formula, symmetry, system, functional, remark, volume [Å³/atom]
Pb5S2Se3, I4/mmm, -, mBEEF, -, 28.4
ordered In₀.₂₅Ga₀.₇₅P₀.₂₅Sb₀.₇₅, "P3m1, No. 156", -, GAM, -, 30.4
MgB₂GeN₄, "I-42m, No. 121", -, DFT-r2SCAN, -, 8.5
In₃Pd₂, "P-3m1, No. 164", -2.4% uniaxial strain along [0001], TM, -, 19.5
Cd6ZnS7, R3m, -, Stillinger-Weber (force field), -, 24.0
Cu₃Co, "C2/m, No. 12", -, DFT-r2SCAN, doubtful, 11.3
VHf₃C₄, "Pm-3m, No. 221", -, MS-PBEl, -, 11.6
Li2PdCu9, P-3m1, -, DFT-PBEsol, -, 11.7
Cu₃AgLa₂, "Pmm2, No. 25", -, PET-OMat-S (machine-learned potential), -, 21.9
Zn4As2IBr, I-4, -, DFT (LDA), -, 24.8
CdPb₂S₂Se, "P-3m1, No. 164", at 3 GPa, DFT (LDA), -, 22.7
GaTi₄C₂S, "P-6m2, No. 187", -, MACE-MPA-0 (machine-learned potential), -, 13.1